DFT results

compound; space group; system; functional; remark; result
HI* + O* → OH* + I* on an Al-terminated Al3Ti(110) slab; -; -; harmonic transition-state theory on r2SCAN+rVV10//rev-vdW-DF2; the same calculation in rev-vdW-DF2 missed its lab check on barriers; "log10(kf/s⁻¹) at 200 °C, per site at unit coverages 13.0; log10(kf/s⁻¹) at 300 °C, per site at unit coverages 13.0; log10(kf/s⁻¹) at 400 °C, per site at unit coverages 13.0; log10 of the reverse rate constant in s⁻¹ at 300 °C, per site at unit coverages 7.1"
elementary step N2H4* → NH2NH* + H* on NH-covered Ir(111) with 3.9 preadsorbed NH per nm²; -; surface cell area 1.03 nm²; rev-vdW-DF2; "not checked against measurements; the layer has a lower arrangement that the search missed; the search may have missed a lower arrangement of the layer"; reaction energy with each species adsorbed separately 0.08 eV
polycrystalline hcp Ru interconnect line with a 0.5 nm nonconducting liner; -; aspect ratio 2, 295 K, diffuse walls, grain length = line width; r2SCAN + a Boltzmann-Landauer line model; "not checked against measurements; some of the line model's inputs missed their lab checks; the comparison may favor copper; the functionals differ widely on the bulk resistivity; the grain boundaries' resistance may not be converged"; "ratio of its resistance to that of a Cu line with a 2 nm liner at 10 nm trench width 0.968; ratio of its resistance to that of a Cu line with a 2 nm liner at 20 nm trench width 1.73; ratio of its resistance to that of a Cu line with a 2 nm liner at 50 nm trench width 2.62"
amorphous SiO2 film surface with an areal OH density of 4.1/nm²; -; reaction OH* + Hacac → acac* + H2O (Hacac = acetylacetone (enol)), 1.45 nm² periodic slab model; rev-vdW-DF2//r2SCAN+rVV10; "r2SCAN+rVV10 missed its lab check on barriers; a higher saddle may lie on the way; one patch of a glass that a learned potential made; the slab has a lower form"; "activation barrier from the adsorbed state 1.36 eV; transition-state energy referenced to the reactants at infinite separation 0.30 eV"
gas-phase dissociative electron attachment e⁻ + Ru(EtCp)Me(CO)2 → RuMe(CO)2⁻ + EtCp; -; -; PBE0-D3(BJ)//ωB97X-D3(BJ); not checked against measurements; reaction threshold energy from thermochemistry at 0 K 2.23 eV
β-Si3N4(0001) with 6.0 NH2 and 6.0 NH per nm²; -; "C atom (in C8H10O2Ru; bonded to O and Ru; one of 2 alike) of the adsorbed product of the step Ru(dmbd)(CO)3 → Ru(dmbd)(CO)2* + CO (dmbd = 2,3-dimethylbutadiene), coverage 0.67 per nm²"; HSE06 ΔSCF on r2SCAN+rVV10 geometries; "not checked against measurements; the product may have lower forms"; core-level C 1s binding-energy shift (relative to C bonded to O and Ru in gaseous Ru(dmbd)(CO)3) -2.55 eV
pristine TiN(100); -; "reaction [C4H9S]* + Hf(NMe2)4 → NMe2* + [C4H9S]Hf(NMe2)3 (Hf(NMe2)4 = tetrakis(dimethylamido)hafnium) at a full inhibitor layer of butanethiol (bound by BuSH → C4H9S* + ½ H2; 5.6 per nm²), less one molecule per cell,, A = 1.78 nm², P = 10 Pa"; transition-state theory on optB88-vdW//r2SCAN+rVV10; "not checked against measurements; from a constrained structure, not a true saddle; the reference layer relaxed to a lower form; with estimated vibrations"; log10 of the probability of reaction per gas-surface collision at 250 °C -37.1
glassy phosphosilicate network of composition Si32P4O74 with 0.125 P atoms per Si; -; reaction P=O + HF → P(F)-OH of one molecule with one P=O bond, at a representative 1.45 Å P=O bond, attack at the P of the PO₄ unit with bonds of 1.45, 1.55, 1.55 and 1.59 Å, double-bond O linked to 1 P; r2SCAN on r2SCAN+rVV10 geometries; "not checked against measurements; the glass is a bond-switching model"; ΔE(free molecule + empty glass → pre-reaction complex) -0.60 eV
wurtzite AlN doped with Hf (6.25% of cation sites), charge-compensated by cation vacancies (2.08% of cation sites); -; (0001)-oriented film at 0% biaxial strain, single Al44Hf3N48 special quasirandom structure; r²SCAN; the same calculation in r2SCAN+rVV10 missed its lab check; "ion-clamped dielectric constant perpendicular to c 4.38; optical dielectric constant along the c-axis 4.58"
CH3NHCH2···Si(OH)(OSiH3)3 product complex formed from HN(CH3)2 and Si(O)(OSiH3)3 in the gas phase; -; "doublet; second reactant: a molecular model of a non-bridging oxygen, which is an Si-O radical; surface modeled: silica"; r2SCAN-D4//ωB97X-D3(BJ); not checked against measurements; enthalpy relative to the separated reactants at 298 K -162.8 kJ mol⁻¹
neutral Rb atom interacting with a neutral Tc atom in vacuum; -; lowest-energy electronic solution found, vs. two non-interacting atoms; scalar-relativistic Hartree-Fock; "not checked against measurements; the basis may hold a barely bound electron too tightly"; potential energy of interaction with the atoms 0.35 Å apart 6568.3 eV
zinc-blende InAs; -; H_i; HSE06 + a hydrogenic model with r2SCAN's band mass; "spin-orbit coupling matters here, and is left out; this method missed its lab check"; "trap level Et − Ev (1+/0) 0.43 eV; trap depth Ec − Et (1+/0) 0.00 eV"
ZrN; #225; vacancy-mediated migration of Al, Zr sublattice, paired with V_Zr, rich limits at the elemental references or the onset of spontaneous vacancy formation, other compounds not considered; r²SCAN; "this method missed its lab check; diffusion in real samples may be far faster"; "Ea for diffusion, equilibrium cv, Zr-rich 5.93 eV; Ea for diffusion, equilibrium cv, N-rich 3.72 eV"
reduced-density amorphous InGaZnO4 (ρ = 5.53 g cm⁻³); -; "Ga atom (bonded to 4 O; 2.42 Å from the defect) at an O vacancy holding two H (charge +2; as one H on metal and a hydroxyl; the missing O was bonded to 2 In and 1 Zn; nearest metals In at 2.1 Å, In at 2.1 Å, Zn at 2.6 Å, Zn at 3.6 Å and Zn at 3.6 Å)"; HSE06 on r2SCAN geometries; "such values missed their lab check; a learned potential made the glass"; ⁷¹Ga quadrupole coupling constant (C_Q) -23.8 MHz
polar orthorhombic (Pca21) HfO2 with Ce on 6.25% of the cation sites; -; stress-free, one quasi-random Hf30Ce2O64 cell; r²SCAN; -; "average low-frequency dielectric constant at constant strain 22.9; εaa(0) at fixed strain, a being the long axis 20.2; κ along b (static, fixed strain) 24.8; ε33^S (static, polar axis c) 23.6"
Zr-doped 180° (100) domain wall (Zr on the Hf site) in the polar orthorhombic Pca2_1 phase of HfO2; -; with the tetragonal pattern reversed and the polar layers in register, charge 0, defect at (0, 0, 0) of the non-polar parent's cell, one defect per 51 Å² of wall, wall moving with oxygen crossing the cation plane; HSE06 on r2SCAN+rVV10 geometries; not checked against measurements; "Ea for the wall step through the defect, easier direction 0.088 eV; barrier to the wall stepping through the defect in the less favourable direction 0.107 eV; overall energy barrier for the domain wall to pass the defect, easier direction 0.126 eV; highest overall energy barrier for domain-wall motion past the defect in the harder direction 0.130 eV; activation energy for motion of an equal area of pristine domain wall 0.097 eV"
monoclinic HfO2(-111) hydroxylated to 2.3 bridged and 2.3 terminal OH groups/nm²; -; "surface Hf atom (bonded to 7 O; 1.5 Å below the adsorbate-free surface's top heavy atom) beside intact adsorbed SF6, surface coverage 0.76 nm⁻²"; HSE06 ΔSCF on r2SCAN+rVV10 geometries; "its lab check passed, but had no case like this; its calibration, in a metal, may not carry over; less sure for a transition metal in a compound"; binding energy Eb of the hafnium 4f7/2 level with respect to the vacuum level of the surface without adsorbates (calibrated to one measured line) 21.65 eV
substrate-free Hf0.5Zr0.5O2 film with a thickness of 8 cation layers, cut parallel to the (101) plane of the polar Pca21 crystal; -; polar axis c, Hf and Zr in alternate planes, in-plane lattice relaxed, with areas as cut, with 1 × (OH⁻ added on the positive face and H⁺ added on the negative face) per 37 Å² cell; r2SCAN+rVV10; not checked against measurements; "fraction of the bulk polar displacement present at the slab centre, along the bulk polar direction 117 %; abs. IP polar displacement, cations vs. anions, film center 0.244 Å; u_cation − u_anion at the slab center, projected on the normal pointing to the positive face 0.234 Å"
1T-HfSe2 monolayer, free-standing, with adjacent upper-face and lower-face Se vacancies at minimum separation and one K atom; -; -; HSE06+rVV10 on r2SCAN+rVV10 geometries; "not checked against measurements; the empty opening is metastable"; through-plane migration barrier across the sheet from the landing site 2.32 eV
gas-phase reaction LaH3 → LaH2 + H; -; -; a collision-limit estimate on CCSD(T)//PBE0-D3(BJ); not checked against measurements; "upper-limit estimate of log10(k∞ / s⁻¹) at T = 200 °C -15.6; upper-limit estimate of log10(k∞ / s⁻¹) at T = 300 °C -10.1; upper-limit estimate of log10(k∞ / s⁻¹) at T = 400 °C -6.1"
amorphous oxide with a metal composition of In:Ga:Zn = 5:1:3; -; "In atom (bonded to 5 O and 1 H; to 6 O without the defect; 2.06 Å from the defect) at an O vacancy holding one H (charge +1; as H on metal; the missing O was bonded to 2 In and 1 Zn; nearest metals In at 2.1 Å, In at 2.1 Å, Zn at 2.2 Å, In at 3.2 Å and Zn at 3.2 Å)"; r²SCAN; "not checked against measurements; a learned potential made the glass; without the cell's charged background, about 0.2 eV higher per unit of positive charge; with the core hole its sign may differ"; "initial-state In 1s core-level binding energy shift relative to the In average in the defect-free film 0.24 eV; defect-induced initial-state shift in the In 1s binding energy of the same atom 0.49 eV"
AlRh; #221; B hopping between interstitial positions; RPBE on rescaled r2SCAN geometries; not checked against measurements; "3D migration energy barrier Em without zero-point correction 0.60 eV; energy barrier to diffusion in 3D with zero-point vibrational energy from r2SCAN 0.57 eV"
WSi2; #139; Cl_i; r²SCAN; -; "point-defect relaxation volume from a 225-site supercell calculation 25.7 Å^3; shortest defect–Si distance 2.19 Å; Bader net charge of the chlorine atom forming the defect -1.23 e"
gas-phase reaction GaCl2(acac) → GaCl2 + acac; -; acac: acetylacetonato; ωB97M(2)//PBE0-D3(BJ); not checked against measurements; ΔH_diss(298 K) of the bond 443.7 kJ mol⁻¹
clean TiSi2(001) with the C54 structure; -; "reaction Hf(NMe2)4 → Hf(NMe2)3* + NMe2* (Hf(NMe2)4 = tetrakis(dimethylamido)hafnium) at a full inhibitor layer of aniline (bound by aniline → C6H6N* + H*; 4.5 per nm²), A = 1.57 nm², P = 10 Pa"; transition-state theory on optB88-vdW//r2SCAN+rVV10; "not checked against measurements; from a constrained structure, not a true saddle; other bonds change too; the final products' energy is unknown; the slab has a lower form; with estimated vibrations"; "log10(r_net / s⁻¹) per site at 150 °C, competing reactions neglected -54.9; log10(r_net / s⁻¹) per site at 250 °C, competing reactions neglected -45.8; log10(r_net / s⁻¹) per site at 350 °C, competing reactions neglected -39.5"
the reaction Ni(Me-amd)* + H* → Ni* + HMe-amd* on Si-terminated NiSi2(111); -; HMe-amd: N,N'-dimethylacetamidine, Me-amd: N,N'-dimethylacetamidinate; harmonic transition-state theory on r2SCAN+rVV10//rev-vdW-DF2; the same calculation in rev-vdW-DF2 missed its lab check on barriers; "log10(kf/s⁻¹) at 200 °C, per site at unit coverages -5.3; log10(kf/s⁻¹) at 300 °C, per site at unit coverages -2.1; log10(kf/s⁻¹) at 400 °C, per site at unit coverages 0.2; log10 of the reverse rate constant in s⁻¹ at 300 °C, per site at unit coverages 5.7"
reaction cyclo[CH(SiH2)CHCHCHCH]* → (Cp)* + SiH2* on CoSi(100); -; -; non-spin-polarized r2SCAN+rVV10//rev-vdW-DF2; "the same calculation in rev-vdW-DF2 missed its lab check; these minima needn't be the lowest"; "forward barrier height from the neighboring reactant-side minimum to the saddle point 0.568 eV; reverse activation barrier from the local minimum immediately after the transition state 0.237 eV"
Mo self-diffusion along the coincidence interface of Mo(110) with N-terminated wurtzite AlN(000-1); -; 6:5 surface unit cells, twist angle 19.5°, in-plane strain in AlN of 1.4% and -0.6%; GGA-PBEsol; "the same calculation in r2SCAN missed its lab check; an idealized interface"; "Em(V_Mo) along [-111] 1.54 eV; Em(V_Mo) along [1-12] 1.54 eV; Mo self-interstitial Em ∥ [-111] 0.46 eV; Mo self-interstitial Em ∥ [1-12] 0.84 eV"
Si-I; -; Pt_Si–B_Si complex, charge 0, spin 1/2, about C3v symmetry, nucleus: Si with 3 Si at 2.37 to 2.39 Å and 1 Pt at 2.38 Å, 3.9 Å from the atom with the most spin, mean of 3 alike; HSE; -; "∫(ρ↑ − ρ↓) dV over the atom's Voronoi cell 0.037 electrons; s-orbital spin population in the atom's PAW sphere 0.002 electrons; l = 1 component of the spin population in the atom's PAW sphere 0.006 electrons; d-projected spin magnetization within the atom's PAW sphere 0.004 electrons"
monoclinic P21/c HfO2 co-doped with Ca (3.12%) and Nb (6.25%) on the cation sublattice; -; fully relaxed Hf29Nb2CaO64 supercell, one special quasi-random structure; r2SCAN+rVV10; -; "volumetric mass density 9.742 g/cm3; effective polar phonon frequency 341 cm-1"
fluorine at the coincidence-lattice interface of copper (111) with the oxygen-terminated (0001) face of α-quartz SiO2; -; 1 solute per 0.66 nm², 4:1 surface unit cell match, twist angle 0°, SiO2 strain 2.8% and 2.8%; r²SCAN; "this method missed its lab check; an idealized interface, with no sites tried inside the SiO2; the fracture surfaces are metastable; the conductor would break within itself first; the bare oxygen-rich face may have a lower form"; "solute-induced change in the work of separation per solute atom in the Rice-Wang model, solute on the Cu side after fracture (negative = embrittling) -0.97 eV; W_sep(segregated) − W_sep(clean), solute on the Cu free surface -0.23 J/m²"
β-Ga2O3(010) slab with a fluorinated surface holding 11.6 F per nm²; -; ligand transfer F* + SnCl4 → Cl* + SnFCl3, which hands Cl to a top Ga atom (originally bonded to 3 F and 2 O), in-plane supercell area: 1.37 nm2; ωB97M-V//r2SCAN+rVV10; "r2SCAN+rVV10 missed its lab check on barriers; a higher saddle may lie on the way; a lower path may exist; the barrier may be largely the molecule's release from another site; the surface is metastable, as it has a lower form"; "activation energy from the adsorbed state 0.61 eV; energy of the TS referenced to the separated reactants -0.73 eV; barrier for the reverse step, starting from the adsorbed products 0.77 eV; maximum energy climb along the path through desorption, from any state to a later one 1.47 eV"